Calculated properties

| crystal | symmetry | case | functional | remark | result |
|---|---|---|---|---|---|
| Pt₂LaSi₂ | P4/nmm | (110) surface, 6.4 Å thin film | r2SCAN | - | density of states within about 0.2 eV of the Fermi level 0.578 states/eV per atom |
| ordered Ge₀.₅Si₀.₅P | Cm | (010) surface, 8.6 Å thin film | r2SCAN | doubtful: it includes the strain energy of another functional's geometry | surface energy 0.78 J/m2 |
| Sr3HfTi2O9 | P-3m1 | - | SevenNet-l3i5 (machine-learned potential) | - | volume 12.9 Å³/atom |
| Ga₃AsN₂ | Cmc2₁ | (110) surface, 10.3 Å thin film | r2SCAN | - | calculated band gap 1.55 eV |
| Al3BN4 | P-42m | Be substituting for Al (site 2 of 2), under +2.4% of biaxial strain in the (001) plane, 1 in 12 | HSEsol | doubtful | net spin moment of the cell 0.250 μB; largest spin moment on one atom 0.038 μB |
| Ge₂SiC | Cm | (010) surface, 7.9 Å thin film | PBEsol | - | work function 4.78 eV |
| ordered Sn₀.₀₆₂₅Ge₀.₉₃₇₅ | Cm | - | PBE | - | density of states within about 0.4 eV of the Fermi level 0.079 states/eV per atom |
| TiNbO4 | I-4m2 | (100) surface, 7.8 Å film | BLYP | - | work function 3.49 eV |
| TaNbSe3 | P21/m | (010) surface, 6.9 Å film | RPBE | doubtful: it includes the strain energy of another functional's geometry | surface energy 0.57 J/m2 |
| ordered Mg₀.₅Zn₀.₅O | Pmn2₁ | neutral missing Zn atom, 32-atom supercell under +2% (001) biaxial strain ({0001} of the parent hexagonal lattice) | PBE | - | net spin moment of the cell 2 μB; largest spin moment on one atom 0.365 μB |
| GaLiSSe | Pmn2₁ | (100) surface, 5.8 Å thin film | PET-OMat-S (machine-learned potential) | - | surface energy 0.27 J/m2 |
| CuWTi | P3m1 | neutral W on the Ti site, 27-atom supercell, elemental reference states | r2SCAN | - | formation energy -0.14 eV |
| WNb₃S₄Te₄ | R3m | - | PBE+D3(BJ) | - | formation energy -0.71 eV/atom |
| Hf2Zr2Se3S5 | - | sheet | PET-OMAD-S (machine-learned potential) | - | formation energy -1.48 eV/atom |
| 1T-niobium disulphide | P3̄m1 | 2D form, thickness 1 layer | PBE+D3(BJ) | - | formation energy -1.03 eV/atom |
| WGeSi | I4mm | (110) surface, 4.6 Å thin film | PBEsol | - | work function 4.59 eV |